crystal & space group & theory & K$_{0}$ [GPa] \\
\hline
AgHfSc$_{4}$ & P4/mmm, no. 123 & DFT-PBEsol & 70 \\